Computed values

GGA-PBEsol predicts that tetragonal SiGeO4 (space group I-4) has an enthalpy of formation of -2.19 eV atom⁻¹.